Calculated properties

- (101)-oriented alpha-cristobalite SiO2 with a silanol number of 4.9 OH/nm2 (all single silanols), reaction Sn-O-H* + SiH(NMe2)3 → Sn-O-SiH(NMe2)2* + HNMe2 (next cycle's ligand exchange; following O-H* + SnCl4 → O-SnCl3* + HCl and then O-SnCl3* + H2O → O-SnCl2(OH)* + HCl and then O-SnCl2(OH)* + H2O → O-SnCl(OH)2* + HCl and then O-SnCl(OH)2* + H2O → O-Sn(OH)3* + HCl; the grafted Sn is bonded to one O and one OH of the surface), simulation box cross-sectional area: 1.63 nm2: r²SCAN+rVV10 (remark: the starting surface has a lower form) vacuum-aligned highest occupied eigenvalue of the initial slab -7.86 eV, slab ε_LUMO referenced to the vacuum level (before reaction) -2.91 eV, change in outward electric dipole moment per cell on forming the activated complex from the unreacted surface 0.38 e Å
- Ge(111) surface with each topmost Ge atom bonded to one H atom, etch step (*Ge)Ge(OH)3 + H2O(g) → *GeH + Ge(OH)4(g) (H2O breaking the last Ge-Ge back bond), simulation box with 1.25 nm² in-plane area: r²SCAN+rVV10 (remark: its k-points omit Γ, so the gap may be too wide) pre-reaction highest occupied energy level of the slab with respect to vacuum -4.81 eV, position of the slab's lowest empty level prior to reaction, with the vacuum level set to zero -3.32 eV, position of the slab's highest occupied electronic level after the step and loss of any gaseous product (vacuum level set to zero) -4.69 eV
- β-Si3N4(0001) surface with 6.0 NH2/nm² and 6.0 NH/nm², reaction N-H* + Mg(EtCp)2 → N-Mg(EtCp)* + EtCpH (first ligand exchange), simulation box cross-sectional area: 1.50 nm2: r²SCAN+rVV10 vacuum-aligned highest occupied eigenvalue of the initial slab -4.24 eV, slab ε_LUMO referenced to the vacuum level (before reaction) -0.54 eV, change in outward electric dipole moment per cell on forming the activated complex from the unreacted surface -0.14 e Å, Hirshfeld partial charge of the reacting N at the TS -0.36 e